Computed values

Q: What does LDA give for Mn substituting for Co (next to 4 Co, 4 Ni and 4 Pt) in FeCo3PtNi3 (P-4m2) (1 in 12) (remark: doubtful: it includes the strain energy of another functional's geometry)?
A: The energy of substitution is 0.13 eV.